Simulation summary

* ordered PbS0.25Se0.75 (R3m): SCAN directionally averaged hole effective mass (harmonic mean) 0.584 mₑ
* Na2InGaS4 (I-42m): DFT (PBEsol) directionally averaged hole effective mass (harmonic mean) 1.366 mₑ, arithmetic mean of the Voigt and Reuss shear moduli 8.08 GPa, Young's modulus E in the Hill approximation 22.78 GPa, elastic stiffness coefficient c11 48.97 GPa, elastic stiffness coefficient c12 44.89 GPa
* AgBeAs (P63/mmc): r2SCAN+D4 directionally averaged hole effective mass (harmonic mean) 0.353 mₑ
* GeScSbSe (P3m1): r2SCAN+D3(BJ) directionally averaged hole effective mass (harmonic mean) 1.730 mₑ
* ordered Sc1.5In0.5YN3 (P3m1): DFT (PBEsol) directionally averaged hole effective mass (harmonic mean) 0.558 mₑ, arithmetic mean of the Voigt and Reuss shear moduli 123.7 GPa, Young's modulus E in the Hill approximation 304.9 GPa, elastic stiffness coefficient c11 369.2 GPa, elastic stiffness coefficient c12 107.1 GPa
* ordered PbS0.25Se0.5Te0.25 (R3m): MS1 (remark: doubtful) directionally averaged hole effective mass (harmonic mean) 0.122 mₑ
* Na2YScSe3S (Pm): DFT (PBEsol) directionally averaged hole effective mass (harmonic mean) 0.417 mₑ, arithmetic mean of the Voigt and Reuss shear moduli 29.05 GPa, Young's modulus E in the Hill approximation 71.76 GPa, frequency of the highest optical mode at Γ in the computed cell 271.1 cm⁻¹, energy of mixing ΔE_mix (reference states: Na2YScSe4 and Na2YScS4, both in space group P2/m) 1.767 meV atom⁻¹, polycrystalline Poisson's ratio ν (Hill average) 0.235
* SrMgSe2 (R-3m): r2SCAN meta-GGA directionally averaged hole effective mass (harmonic mean) 0.415 mₑ